Computed values

When Cd2Hg2SeTe3 (P3m1, No. 156) is calculated with LAK, the heat of formation is -0.32 eV per atom.
We ran PBEsol on Pd3RuGe2Si2 (P4mm, No. 99) (+1.5% biaxial strain in the (001) plane) and found that its unit cell dimension a is 3.392 angstrom, its unit-cell parameter c is 10.17 angstrom, its density is 8.823 g/cm^3, its mean distance to the closest neighbouring atom is 2.480 angstrom, its shortest Pd–X distance (X in the first shell) is 2.455 angstrom and its maximum first-shell Pd–neighbour separation r_max is 2.966 angstrom.